DFT results

Measurements on the (001) surface of KI (Fm-3m) find a surface energy of 0.139 J/m² ((001) face, extrapolated to 0 K, cleavage or contact angle). With PBE, we obtain for the (001) face of rock salt potassium iodide (17.5 Å thick film) a surface energy of 0.1 J m-2.
Calculations on the (110) face of Zn₃SO₂ (Cmc2₁) (15.3 Å thick film) with r2SCAN yield an average nearest-neighbor distance ⟨dNN⟩ of 2.015 Å, a distance between the top and bottom atomic planes of the slab of 14.15 Å and a shortest interatomic distance d_min of 1.879 Å.
Calculations on the (111) face of L12 TaCo₃ (Pm-3m) (4.1 Å thick film) with PBEsol yield an average DOS within approximately ±0.2 eV of the Fermi level of 1.875 states/eV per atom.
With LDA, we obtain for a two-dimensional (2D) nanosheet of Hf₂Zr₂S₅Se₃ (Cm) (2-layer stack) a VBM depth below vacuum of 6.0 eV.
Calculations on a neutral Mg vacancy in Mg2NCl (R-3m) (28-atom cell, from the pure elements) with PBE+D3(BJ) (remark: doubtful: it includes the strain energy of another functional's geometry) yield an energy of formation of 5.0 eV.
With PBE, we obtain for the (11-20) surface of Si2CGe (R3m) (5.1 Å film) an average nearest-neighbor distance ⟨dNN⟩ of 2.008 Å, a distance between the top and bottom atomic planes of the slab of 4.777 Å and a shortest interatomic distance d_min of 1.812 Å.
With PBEsol, we obtain for a (110) film of Ca (about 14 Å thick, with Ba for the outermost Ca) an average nearest-neighbor distance ⟨dNN⟩ of 3.802 Å, a thickness d from the bottommost to the topmost atom of 12.10 Å and a shortest interatomic distance between a substituted site and the remainder of the film of 4.047 Å.
Calculations on the Co_Ni defect (next to 8 Al and 3 Ti) in Ti₂Ni₂Cu₂Al₉ (P3m1) (with 16.7% cobalt) with LDA yield an average DOS within approximately ±0.4 eV of the Fermi level of 0.464 states/eV per atom.